Calculated properties

| Formula | Space group | Method | Result | experiment |
|---|---|---|---|---|
| orthorhombic BaSnS2 (barium tin sulfide) | No. 62 | HSE06 hybrid DFT | calculated smallest valence-to-conduction band separation at the same k-point 1.95 eV; calculated band-gap energy (incl. SOC) 1.90 eV; calculated Eg^dir (with SOC) 1.94 eV | BaSnS2 (monoclinic, P21/c): band gap 2.4 eV |
| elpasolite-type Cs2KAgF6 | - | HSE06 hybrid DFT | calculated smallest valence-to-conduction band separation at the same k-point 3.09 eV | - |
| rhombohedral In7S10 (indium sulfide) | No. 155 | HSE06 hybrid DFT | calculated smallest valence-to-conduction band separation at the same k-point 2.72 eV; calculated band-gap energy (incl. SOC) 2.66 eV | - |
| monoclinic Sr2MnMoO6 | - | HSE06 hybrid DFT | calculated smallest valence-to-conduction band separation at the same k-point 2.16 eV | - |